DFT results

Si(100)-(2×1) with one OH and one H coadsorbed on each dimer in a non-alternating arrangement along the row, B atom (in BCl2; bonded to 2 Cl, and to O of the surface) of reacted BCl3 (split into BCl2HO (with OH from the slab, with no bond to the surface) and Cl (on Si)), adsorbate coverage of 0.85 per nm² / r2SCAN on r2SCAN+rVV10 geometries (remark: other products may be lower) / ground-state Bader charge of B 2.18 e / Bader charge on B in the core-hole state, including the charge of the hole 1.20 e / adsorbate Bader electron gain in the core-hole state (overstates charge transfer) 0.49
In2O3 (Ia-3) with Ge on 3.12% of the In sites (9.5×10²⁰ cm⁻³), periodic array of neutral dopants, site beside 6 O, at the undoped r2SCAN lattice, site symmetry -3, no spin-orbit coupling / r2SCAN (remark: the same calculation in HSE06 missed its lab check; another form is close in energy, and other methods may prefer it) / calculated change in the gap between the host-like VBM and CBM on doping -0.100 eV
AlH2(acac) adsorbed on Al/Rh-terminated RhAl(110), acac: acetylacetonate / RPBE//rev-vdW-DF2 (remark: the same calculation in rev-vdW-DF2 missed its lab check on binding energies) / ΔG of adsorption at 200 °C and a pressure of 10 Pa, harmonic adsorbate model -0.93 eV / ΔG of adsorption at 300 °C and a pressure of 10 Pa, harmonic adsorbate model -0.65 eV / ΔG of adsorption at 400 °C and a pressure of 10 Pa, harmonic adsorbate model -0.38 eV
Si-C bond breaking by NH$_2$O⁻ in the water-solvated SiF$_3$-CH$_3$ cluster model of a low-permittivity organosilicate, plus 3 explicit H2O, etchant conc. 1 M, proceeding associatively / r2SCAN-D4/SMD//B3LYP-D4 (remark: this method missed its lab check) / overall free-energy barrier ΔG‡ (25 °C, largest climb from the reactants or any earlier minimum) 121.1 kJ mol⁻¹ / base-10 logarithm of the per-bond Eyring rate in s⁻¹ at 25 °C and an etchant concentration of 1 mol L⁻¹ -8.4
gaseous MoF(OH), name: fluoro(hydroxo)molybdenum / ωB97X-D3(BJ) / harmonic wavenumber of normal mode 1 of 6 in order of increasing frequency 127 cm-1 / harmonic wavenumber of normal mode 2 of 6 in order of increasing frequency 407 cm-1 / harmonic wavenumber of normal mode 3 of 6 in order of increasing frequency 635 cm-1 / harmonic wavenumber of normal mode 4 of 6 in order of increasing frequency 642 cm-1 / harmonic wavenumber of normal mode 5 of 6 in order of increasing frequency 690 cm-1 / harmonic wavenumber of normal mode 6 of 6 in order of increasing frequency 3872 cm-1
underdense amorphous InGaZnO$_4$ of density 5.24 g/cm³, Ga atom (bonded to 4 O; 3.96 Å from the defect) at an O vacancy holding two H (charge 0; as two H on metals; the missing O was bonded to 2 Ga and 2 Zn; nearest metals Ga at 1.8 Å, Zn at 2.1 Å, Ga at 2.7 Å, Zn at 2.7 Å and Zn at 3.6 Å) / LAK on r2SCAN geometries (remark: such values missed their lab check; a learned potential made the glass; includes a lasting rearrangement of the glass) / gallium-71 quadrupolar coupling C_Q 19.5 MHz
dissociation of Al(acac)Cl$_2$* into Al(acac)Cl* and Cl* on Al/Co-terminated CoAl(110), acac: acetylacetonate / rev-vdW-DF2 (remark: this method puts whole depositions too far uphill; the program warned about an electronic state) / energy of reaction with all species adsorbed separately -0.17 eV
the third transition state in the aqueous cleavage of the Si-N bond of Si(NH2)2(OH)-NHSiH3 (a cluster model of silicon nitride) by two HF, 3 further explicit waters, etchant at 1 mol/L, its parts already together, associative path; at this point: Si-F forms / B3LYP-D4/C-PCM / distance between the central Si and the leaving N 1.711 Å / imaginary frequency magnitude 67 cm-1 / r(Si–F, forming) 2.794 Å / ∠(forming bond, bond to LG) 178 °
gas-phase reaction Al(NMe2)2(OH) → Al(NMe2)2 + OH / ωB97M-V//PBE0-D3(BJ) (remark: not checked against measurements) / BDE_298 548.4 kJ mol⁻¹ / Gibbs free energy of reaction at 298 K and 1 bar 503 kJ mol⁻¹ / Gibbs free energy of reaction at 500 K and 1 bar 473 kJ mol⁻¹ / Gibbs free energy of reaction at 700 K and 1 bar 442 kJ mol⁻¹
SiHCl$_3$ on clean C54-TiSi$_2$(001), coverage 0.64 per nm², reacted: split into SiHCl2 (on Si and Ti) and Cl (on Ti), 1 Si-Cl bond opened / r2SCAN+rVV10 (remark: not checked against measurements; the thin slab distorts; the surface is metastable, as it has a lower form; other products may be lower) / reactive adsorption energy relative to the gas-phase molecule (negative = exothermic) -2.59 eV
SiBr$_3$/Mo(111) / r2SCAN+rVV10//rev-vdW-DF2 (remark: the same calculation in rev-vdW-DF2 missed its lab check) / formation energy (gas-phase references: HBr, SiH$_4$, H$_2$) -5.67 eV
W [Im$\bar{3}$m], vacancy-mediated jump of one Zr solute atom into an adjacent vacant W site, migration path of 2.74 Å, initial-to-final site vector (0.5, 0.5, 0.5) in crystal coordinates / PBEsol (remark: not checked against measurements) / activation barrier for the jump 1.04 eV
alpha-quartz SiO$_2$, P substitutional on Si (PSi), total magnetization (μB): 1 for q = 0, 0 for q = -1, metastable minimum for q = 0 / HISS (remark: one charge is never the lowest (negative U); such values missed their lab check) / vertical emission energy for recombination of a conduction band electron with the defect in charge state 0 0.17 eV / vertical photoionization energy for electron emission from charge state -1 6.58 eV / vertical transition energy for radiative hole capture, initial charge state -1 2.40 eV / vertical optical ionization energy, hole to the valence band, initial charge state 0 8.81 eV
rutile TiO$_2$ codoped with 1 Nd_Ti and 1 F_O per 8 f.u., lowest-energy arrangement identified, unstressed, P1, a ≤ b in the ideal rutile setting, single-domain constant-strain response at 0 K / LDA (remark: the same calculation in r2SCAN+rVV10 missed its lab check; the rutile cell is partly reconstructed; the cell is polar, so this may be a frozen ferroelectric's response; undoped rutile TiO2 comes out much too soft) / dielectric constant along c between fields of ±1 MV/cm 43.9 / field-induced polarisation along c at 1 MV/cm, stiffer sense 3.75 μC/cm² / dielectric energy density at 1 MV/cm along the stiffer of the ±c directions 1.86 J/cm³ / P$_{ind}$ (1 MV/cm, c axis, softer polarity) 3.85 μC/cm² / capacitive energy density at a c-axis field of 1 MV/cm (dielectrically softer polarity) 1.93 J/cm³
hydroxylated α-Al$_2$O$_3$(0001) termination with 15.3 μ-OH/nm², surface O atom (bonded to 2 H and 2 Al; donating an H bond to Br, donating 2 H bonds to O; level with the adsorbate-free surface's top heavy atom) beside reacted HBr (split into Br (with no bond to the surface) and H (on O)), adsorbate coverage of 0.73 per nm² / r2SCAN ΔSCF on r2SCAN+rVV10 geometries (remark: its lab check passed, but had no case like this; other products may be lower) / O 1s core-level binding energy (CLBE, from the surface's pre-adsorption vacuum level, aligned to one measured peak) 537.46 eV / O 1s core-level shift with respect to the substrate line 3.22 eV / O 1s initial-state shift vs. the substrate line 2.58 eV / screening component of the substrate-referenced oxygen 1s binding-energy shift 0.64 eV
surface reaction H$_2$O(ads) + O(ads) → 2 OH(ads) on Ir(111) / RPBE//rev-vdW-DF2 (remark: not checked against measurements) / energy of reaction with all species adsorbed separately 0.58 eV